{"compound": "lithium osmium nitride (Li₄OsN₄)", "space_group": "P4₂/nmc", "method": "PBE", "crystal density [g cm⁻³]": 4.04, "atomization energy per atom [eV atom⁻¹]": 4.33}
{"compound": "intermetallic TaOsIrZn", "space_group": "F4̄3m", "method": "PBE", "crystal density [g cm⁻³]": 17.26, "atomization energy per atom [eV atom⁻¹]": 6.61, "DOS at the Fermi level [per eV per atom]": 0.07}
{"compound": "VMo2N3", "space_group": "P-62m", "method": "r²SCAN", "crystal density [g cm⁻³]": 8.25, "atomization energy per atom [eV atom⁻¹]": 5.79, "DOS at the Fermi level [per eV per atom]": 0.51}
{"compound": "SrBiO₂Br", "space_group": "Cmcm", "method": "vdW-DF3-opt2", "crystal density [g cm⁻³]": 6.50, "energy above the convex hull of competing phases [meV atom⁻¹]": -108}
{"compound": "barium platinate (BaPtO₃)", "space_group": "C2/m", "method": "r²SCAN", "crystal density [g cm⁻³]": 8.20, "energy above the convex hull of competing phases [meV atom⁻¹]": 24, "atomization energy per atom [eV atom⁻¹]": 4.94}
{"compound": "mercury telluride (HgTe)", "space_group": "F4̄3m", "method": "PBE", "crystal density [g cm⁻³]": 7.41, "energy above the convex hull of competing phases [meV atom⁻¹]": -175, "atomization energy per atom [eV atom⁻¹]": 1.47, "DOS at the Fermi level [per eV per atom]": 0.011, "measured": "density = 8.09 g/cm³ (coloradoite, calculated from X-ray cell), cohesive energy = 1.65 eV per atom"}
{"compound": "Ta2NiB2", "space_group": "P4/mbm", "method": "PBE", "crystal density [g cm⁻³]": 13.01, "energy above the convex hull of competing phases [meV atom⁻¹]": 58, "atomization energy per atom [eV atom⁻¹]": 7.35, "DOS at the Fermi level [per eV per atom]": 0.52}
{"compound": "Rb3NiO2", "space_group": "P42/mnm", "method": "r²SCAN", "crystal density [g cm⁻³]": 4.00, "energy above the convex hull of competing phases [meV atom⁻¹]": -26, "atomization energy per atom [eV atom⁻¹]": 3.21}
{"compound": "Fe5N4", "space_group": "R3m", "method": "r²SCAN", "crystal density [g cm⁻³]": 5.60, "atomization energy per atom [eV atom⁻¹]": 4.66}
{"compound": "perovskite cesium calcium chloride", "method": "r²SCAN", "crystal density [g cm⁻³]": 2.93, "energy above the convex hull of competing phases [meV atom⁻¹]": -17, "atomization energy per atom [eV atom⁻¹]": 3.95, "measured": "density = 2.9 g/cm³"}
{"compound": "yttrium manganese oxide (Y₅Mn₂O₁₂)", "space_group": "C2/m", "method": "PBE", "crystal density [g cm⁻³]": 5.11, "energy above the convex hull of competing phases [meV atom⁻¹]": -10, "atomization energy per atom [eV atom⁻¹]": 6.43, "DOS at the Fermi level [per eV per atom]": 0.42}
{"compound": "gallium phosphate (GaPO₄)", "space_group": "P1", "method": "r²SCAN", "crystal density [g cm⁻³]": 2.73, "atomization energy per atom [eV atom⁻¹]": 5.22, "measured": "GaPO4 (trigonal, P3121): density = 3.567 g/cm³"}
{"compound": "calcium cobalt arsenide (CaCo₄As₃)", "space_group": "P4/mmm", "method": "r²SCAN", "crystal density [g cm⁻³]": 6.96, "atomization energy per atom [eV atom⁻¹]": 4.05, "DOS at the Fermi level [per eV per atom]": 0.426}
{"compound": "GePN3", "space_group": "C2/c", "method": "r2SCAN+rVV10", "crystal density [g cm⁻³]": 5.26, "atomization energy per atom [eV atom⁻¹]": 4.72}
{"compound": "gadolinium rhenium iodide (Gd₂Re₂I)", "space_group": "P6₃/mmc", "method": "r2SCAN+rVV10", "crystal density [g cm⁻³]": 10.30, "atomization energy per atom [eV atom⁻¹]": 5.72, "DOS at the Fermi level [per eV per atom]": 0.398}
{"compound": "rubidium iron arsenide (RbFe₂As₂)", "space_group": "I4/mmm", "method": "r²SCAN", "crystal density [g cm⁻³]": 5.04, "energy above the convex hull of competing phases [meV atom⁻¹]": -85, "atomization energy per atom [eV atom⁻¹]": 3.56}